| Compound | Space group | Case | Theory | Remark | Result | observed |
|---|---|---|---|---|---|---|
| MgBaAg$_{2}$P$_{2}$O$_{8}$ | P$\bar{3}$m1 | - | SevenNet-0+D3(BJ) (machine-learned potential) | - | lowest ω$_{opt}$(Γ) (< 0 if imaginary) -129.5 cm⁻¹ | - |
| MnPt$_{2}$Co$_{3}$ | P4/mmm | - | WC | doubtful: it includes the strain energy of another functional's geometry | formation energy per atom 0.0 eV atom⁻¹ | - |
| Al$_{2}$CoNi | P4/mmm | - | SevenNet-0 (machine-learned potential) | without LO-TO splitting | maximum zone-center phonon frequency (no LO-TO splitting) 312 cm⁻¹ | - |
| Zn$_{4}$MgO$_{5}$ | R3m | - | rigid-ion Morse (force field) | - | atomic volume 12 Å³ per atom | - |
| Mo$_{3}$WS$_{3}$Se$_{5}$ | P3m1 | (0001) plane strained biaxially by -2.4% | PBE+D3(BJ) | - | atomic volume 18 Å³ per atom | - |
| Ni$_{3}$PtFe$_{8}$ | P$\bar{3}$m1 | - | EAM (force field) | - | bulk modulus B$_{0}$ 140 GPa | - |
| Sn$_{3}$SSe$_{2}$ | P$\bar{3}$m1 | - | DFT-PBEsol | - | crystal density 5.942 g/cm³; mean NN distance 2.928 Å; a-axis lattice constant 4.162 Å; c-axis lattice parameter 10.17 Å; mean Sn-site bond distance (CN = 6) 2.942 Å | - |
| Co$_{5}$RuTaTi | Pmm2 | (100) plane strained biaxially by -1% | DFT-r2SCAN | - | atomic volume 12 Å³ per atom | - |
| ZrSi$_{2}$Ge$_{3}$ | I$\bar{4}$m2 | - | DFT-PBEsol | - | electronic DOS in a window of about ±0.2 eV centered on the Fermi energy 0.493 states/eV per atom | - |
| InSb3S6 | - | sheet | DFT-r2SCAN | doubtful | E$_{vac}$ − E$_{CBM}$ 4.6 eV | - |
| Mg2SnGeO6 | R3 | - | DFT-PBE | - | direction-averaged hole mass m$_{h}$ (harmonic mean) 2.086 m0 | - |
| As$_{2}$GaN$_{3}$ | Pm | - | DFT-PBEsol | - | crystal density 5.378 g/cm³; mean NN distance 1.912 Å; a-axis lattice constant 5.493 Å; lattice constant b 3.080 Å; c-axis lattice parameter 9.606 Å; lattice parameter β (conventional cell) 96.29 ° | - |
| SnMgNa$_{2}$ | P6$_{3}$/mmc | - | MACE-MPA-0 (machine-learned potential) | without LO-TO splitting | maximum zone-center phonon frequency (no LO-TO splitting) 215 cm⁻¹ | - |
| FeCuC$_{2}$O$_{6}$ | R$\bar{3}$ | - | DFT-r2SCAN | - | largest local spin magnetic moment μ$_{spin}$ 3.819 μ_B | - |
| VTi$_{2}$ZrSi$_{4}$ | Pmmm | external pressure of 6 GPa | DFT-r2SCAN | - | maximum first-shell bond length around silicon 2.917 Å; ΔV/V -4.059 % | - |
| Ti$_{3}$HfO$_{8}$ | Immm | (001) plane strained biaxially by +1.5% | AM05 | doubtful | conduction-band effective mass 1.00 m0 | - |
| AlMn$_{3}$C | Pm$\bar{3}$m | - | DFT-PBEsol | - | a-axis lattice constant 3.759 Å; crystal density 6.370 g/cm³; mean NN distance 2.035 Å | a = 3.87 Å (cubic, fcc metal sublattice with interstitial C) |
| SnZrSr$_{2}$O$_{6}$ | P4/mmm | - | PBE0@PBE | - | calculated band gap 4.7 eV | - |
| Ti$_{7}$HfSi$_{8}$ | Pm | - | PET-MAD-S 1.6 (machine-learned potential) | - | atomic volume 15 Å³ per atom | - |
| Cr$_{4}$MoZr | P$\bar{3}$m1 | - | DFT-PBE | - | a-axis lattice constant 4.934 Å; c-axis lattice parameter 8.035 Å | - |
| Al2PBr | P-6m2 | - | DFT (LDA) | - | calculated band gap 0.0 eV | - |
| Ti$_{3}$HfN$_{4}$ | C2/m | - | DFT-PBE | - | electronic DOS in a window of about ±0.2 eV centered on the Fermi energy 0.421 states/eV per atom | - |
| GaAgSSe | Cc | - | mBJ | - | conduction-band effective mass 0.21 m0 | - |
| Nb3AsP2 | Cm | +4.5% biaxial strain in the (001) plane | LAK | - | electronic DOS in a window of about ±0.4 eV centered on the Fermi energy 0.240 states/eV per atom | - |